La4O12Si2Zr (R-3, #148), -1.6% biaxial strain parallel to (0001) by DFT (r2SCAN) => total energy per atom referenced to zero strain 7.318 meV/atom, mean in-plane stress σ∥ (positive = tensile) -6.035 GPa
ordered In0.8Al0.2P (I-4, #82) by SevenNet-0 (machine-learned potential) => heat of formation -0.30 eV atom⁻¹